According to PET-OMAD-S (machine-learned potential), rhombohedral Ge₃N₈SiSn₂ (R3̄m, rhombohedral) has a second-order elastic constant C44 of 114.2 GPa, a frequency of the highest optical mode at Γ in the computed cell of 843.1 cm⁻¹, a mixing enthalpy with respect to R3̄m Ge₃Si₃N₈ and R3̄m Ge₃Sn₃N₈ of -13.07 meV per atom, a Poisson's ratio (Voigt–Reuss–Hill average) of 0.233, a Vickers hardness predicted by an empirical model of 20.96 GPa and a longitudinal sound velocity vl (polycrystalline) of 7.777 km/s.